DFT results

We ran DFT-r2SCAN on Pt6Si2Ge (space group P-6) (remark: doubtful: the cell and its end members may not have kept one structure) and found that its mixing enthalpy with respect to P-62m Pt2Si and P-62m Pt2Ge is -8.993 meV atom⁻¹.
When Pt6SiGe2 (space group P-6) is calculated with DFT-PBEsol (remark: doubtful: the cell and its end members may not have kept one structure), the mixing enthalpy with respect to P-62m Pt2Si and P-62m Pt2Ge is 4.489 meV atom⁻¹.